Computed values

[r2SCAN meta-GGA] Rh2SnAs (P2_1/c): number of electrons in occupied 4d states per Rh atom = 8.3, mean energy of the filled rhodium 4d states measured from the Fermi level = -2.98 eV, number of electrons in occupied 5s states per Sn atom = 1.4, mean energy of the filled tin 5s states measured from the Fermi level = -8.00 eV, number of electrons in occupied 5p states per Sn atom = 2.5, mean energy of the filled tin 5p states measured from the Fermi level = -3.75 eV
[r2SCAN meta-GGA] ordered NbRuSb0.5As0.5 (Pm): n-type DOS effective mass = 0.40 m_0, electron effective density of states (Nc) at 300 K = 6.4e+18 cm⁻³, CB1–CB2 separation = 0.04 eV, hole effective mass = 0.70 m_0, m*_DOS,h = 1.0 m_0, valence band effective density of states Nv at 300 K = 2.6e+19 cm⁻³
[r2SCAN meta-GGA] La3Pd4Cu2 (C2/m): mean Bader atomic volume of lanthanum = 21.8 Å^3, mean Bader atomic volume of palladium = 24.0 Å^3, mean Bader atomic volume of copper = 17.7 Å^3
[r²SCAN+rVV10] BaHgGa2Br8 (R-3): theoretical lowest direct bandgap including spin-orbit interaction = 2.58 eV
[r2SCAN meta-GGA] LaPtAuSn2 (P2_1/m): formation energy per atom = -0.9 eV/atom
[r2SCAN meta-GGA] V4Cr3Ru2 (P-3m1): electric field gradient (EFG) Vzz at ruthenium nuclei = -0.03 ×10²¹ V/m²
[r2SCAN meta-GGA] AuSn4Sb (Cmcm): bare conduction-electron plasma energy Ep = 6.19 eV, minimum unscreened plasma energy over polarizations = 4.51 eV, energy of the lowest plasmon mode = 14.02 eV, plasmonic figure of merit −ε′/ε″ at 633 nm = 1.2, total solar absorptance of an opaque surface = 20 %, daylight transmittance of a 10 nm film = 15 %
[r²SCAN shifted to the HSE06 gap] Sr2Fe2OS2F2 (I4/mmm): n(E ⊥ c) at 589 nm = 2.22, refractive index along the c axis at 589 nm = 1.99
[r²SCAN+rVV10] SnH3F9 (Cc): formation energy per atom = -1.8 eV/atom
[r2SCAN meta-GGA] Ca2Cu3Ge (P63/mmc): nearest-neighbour Cu–Ge distance = 2.62 angstrom, nearest-neighbour Ca–Cu distance = 3.02 angstrom
[r2SCAN meta-GGA] HfFeIrAl (F-43m): bulk modulus B = 216 GPa
[r2SCAN meta-GGA] Sc2Rh4GaAl (P4/mmm): resistivity–mean free path product along the worst axis = 40.7 ×10⁻¹⁶ Ω m²
[r2SCAN meta-GGA] BaZn2In9 (P6/mmm): ratio of absorption cross-section to particle volume for a small sphere suspended in water at wavelengths of 400 to 700 nm = 7.1 μm²/μm³, ratio of absorption cross-section to particle volume for a small sphere suspended in water at wavelengths of 700 to 1350 nm = 2.1 μm²/μm³
[r²SCAN+U] σ-Ni2P2O7: number of electrons in occupied 3d states per Ni atom = 8.2, DOS-weighted average of E − E_VBM over occupied Ni 3d states = -2.35 eV, number of electrons in occupied 3p states per P atom = 1.1, DOS-weighted average of E − E_VBM over occupied P 3p states = -5.91 eV, number of electrons in occupied 2p states per O atom = 5.1, DOS-weighted average of E − E_VBM over occupied O 2p states = -3.36 eV
[r²SCAN+U+rVV10] Fe(SO4)2 (C2/m): Néel transition temperature = 18 K, magnetic ordering temperature in the mean-field approximation = 51 K, asymptotic Curie temperature = -50 K, spin wave (SW) bandwidth WSW = 6.6 meV, maximum spin wave speed c_max = 4.4 km s⁻¹, magnon velocity (minimum) = 0.89 km s⁻¹
[r²SCAN+U] K3SrCe2O6 (C2/m): local magnetic moment on Ce = 0.49 μ_B
[r2SCAN meta-GGA] Ni4IrCu3 (P2/c): D(EF) with spin-orbit interaction = 0.86 per eV per atom, E_coh with spin-orbit coupling = 4.48 eV/atom
[r2SCAN meta-GGA] MgPd2Al5 (Immm): real part of the dielectric function at 633 nm = -7.0, absorptive part ε2 of the complex permittivity for 633 nm light = 19
[HSE06 hybrid DFT] TlPu2F7 (Cmmm): theoretical energy gap = 3.2 eV
[r2SCAN meta-GGA] Zn2Ti3O8 (R-3m): mean Bader atomic volume of zinc = 10.4 Å^3, mean Bader atomic volume of titanium = 6.9 Å^3, mean Bader atomic volume of oxygen = 12.9 Å^3
[r2SCAN meta-GGA] ZrNbMn4 (R3m): total magnetic moment per atom = 0.8 μB per atom
[r²SCAN+rVV10] Cs3Tl2MgBr9 (P-3m1): mean energy of the filled bromine 4p states measured from the Fermi level = -2.59 eV
[r2SCAN meta-GGA] Pd5AuH4 (C2/m): volume per atom = 11 Å³/atom
[r2SCAN meta-GGA] Y2Ti4Si3N3 (C2/c): number of electrons in occupied 4d states per Y atom = 2.0, mean energy of the filled yttrium 4d states measured from the Fermi level = -3.15 eV, number of electrons in occupied 3d states per Ti atom = 2.7, mean energy of the filled titanium 3d states measured from the Fermi level = -2.76 eV, number of electrons in occupied 3p states per Si atom = 3.0, mean energy of the filled silicon 3p states measured from the Fermi level = -3.87 eV